DFT results

According to PET-OMat-S (machine-learned potential), ReW3O12 (space group Im-3m) has a longitudinal sound velocity v_l (polycrystalline) of 7.714 km s⁻¹, an aggregate shear-wave velocity V_S of 4.499 km s⁻¹ and a Debye temperature (elastic) of 613.2 K. At the GGA-PBEsol level, In2LaPt (space group Cmcm) (remark: without LO-TO splitting) shows a highest-frequency Γ mode without LO–TO splitting of 163 cm-1. According to PET-OMat-S (machine-learned potential), Mn4CuC2As (space group P-6m2, hexagonal) has an incompressibility of 160 GPa. At the mBJ level, A-type Y2O3 (-1.2% strain applied along the [1-100] axis) shows a theoretical E_gap of 5.55 eV. Experiment gives unstrained Y2O3 (Ia-3) a band gap of 5.6 eV (approximate value). At the rVV10 level, GeS2 (space group P4_2/nmc, tetragonal) shows an incompressibility of 35 GPa. As measured, GeS2 (amorphous) has a bulk modulus of 13.5 GPa. According to DFT-LDA, LiCaCl3 (space group Cmc2_1, orthorhombic) (under +2.25% shear between [001] and [010]) has a theoretical E_gap of 5.07 eV. At the MACE-MPA-0 (machine-learned potential) level, In2GaBAs4 (space group I-42m) (remark: without LO-TO splitting) shows a highest-frequency Γ mode without LO–TO splitting of 387 cm-1. According to DFT-LDA, C44H34N2S6 (space group P-1) has a V/N of 9.2 Å3/atom. At the GGA-PBEsol level, BaCu2TiS4 (space group I222, orthorhombic) (under 3 GPa pressure) shows a hole effective mass (harmonic mean over directions) of 0.269 m_e. According to r²SCAN, Nb2MnTe4 (space group C2/m, monoclinic) (magnetic moments in a 120° spiral) has a net magnetization of 0.00 μB/atom. According to r²SCAN, Ba2N6BrF (space group Pm, monoclinic) has a m_e* of 0.94 m_e. According to GGA-PBEsol, MnCo4Ni4 (space group I4/mmm, tetragonal) has a V/N of 10.6 Å3/atom. According to GGA-PBEsol, Fe5Pt4Ni (space group Pmmm, orthorhombic) (+2.4% equibiaxial strain in (001)) has a V/N of 13.4 Å3/atom. At the GGA-PBEsol level, PbGe4SiN8 (space group I-4, tetragonal) (+0.8% strain applied along the [001] axis) shows a V/N of 12.0 Å3/atom. According to DFT-LDA, CaRhCl6 (space group R-3, rhombohedral) (remark: doubtful: it includes the strain energy of another functional's geometry) has a formation enthalpy of -1.49 eV atom⁻¹. According to PET-OMAD-S (machine-learned potential), Sb3AsP12 (space group R3m) (remark: doubtful: it includes the strain energy of another functional's geometry) has a formation enthalpy of 0.14 eV atom⁻¹. According to GGA-PBEsol, Mo4AlRuN2 (space group P-6m2, hexagonal) (-1.5% strain applied along the [11-20] axis) has a V/N of 12.3 Å3/atom. At the r²SCAN level, ThOF2 (space group Pmmn, orthorhombic) (remark: doubtful: the cell is unstable against strain in DFT) shows an incompressibility of 168 GPa. According to GGA-PBEsol, Sn3PbO8 (space group Pm) (+2% biaxial strain in the (001) plane) has an energy difference ΔE with respect to the unstrained lattice of 5.603 meV atom⁻¹ and a ⟨σ_∥⟩ (tension positive) of 3.763 GPa. At the DFT-LDA level, Zr3PtNiAgAl3 (space group P-62c, hexagonal) shows a density of states within about 0.4 eV of the Fermi energy of 0.600 states/eV per atom. According to SevenNet-0 (machine-learned potential), Nb2Co3Cu (space group R-3m, rhombohedral) (-2% equibiaxial strain in (10-10)) has an energy difference ΔE with respect to the unstrained lattice of 9.368 meV atom⁻¹ and a ⟨σ_∥⟩ (tension positive) of -5.904 GPa. According to MS-B86bl, Au5In2Sb2 (space group P-3m1, trigonal) has a formation enthalpy of -0.10 eV atom⁻¹. According to r²SCAN, ZnAuSb (space group P6_3mc, hexagonal) (+3% equibiaxial strain in (0001)) has a density of states within about 0.2 eV of the Fermi energy of 0.283 states/eV per atom. At the HSE level, Mg2C (space group Fm-3m, cubic) (-1.5% equibiaxial strain in (001)) shows a m_e* of 0.26 m_e. According to rev-vdW-DF2, Sn2SeTe (space group Pmn2_1, orthorhombic) (+2.4% uniaxial deformation along [100], cell otherwise fixed) has a hole effective mass (harmonic mean over directions) of 0.254 m_e, an energy difference ΔE with respect to the unstrained lattice of 3.183 meV atom⁻¹ and a σ_uniaxial (tensile > 0) of 1.420 GPa. According to PET-OMAD-S (machine-learned potential), pyrochlore Ca2Ta2O7 (+0.5% strain applied along the [110] axis) has an energy difference ΔE with respect to the unstrained lattice of 0.241 meV atom⁻¹ and a σ_uniaxial (tensile > 0) of 1.214 GPa. At the DFT-LDA level, ZnIr2Ge (space group Fm-3m, cubic) (remark: doubtful: it includes the strain energy of another functional's geometry) shows a formation enthalpy of -0.20 eV atom⁻¹. According to GGA-PBEsol, AgTePSe (space group R3m) has a formation enthalpy of 0.15 eV atom⁻¹. At the HSE06+D3 level, Kr (space group Im-3m) shows a V/N of 55.4 Å3/atom. At the HSE level, Rb2PbCd2Se4 (space group C2/m) (at 2 GPa) shows a theoretical E_gap of 1.99 eV. At the MS2 level, rocksalt YP shows a theoretical E_gap of 0.00 eV. In the lab, it shows a band gap of 1.0 eV. At the MS-B86bl level, Hf3Si2 (space group P4/mbm, tetragonal) shows a density of states within about 0.2 eV of the Fermi energy of 0.700 states/eV per atom.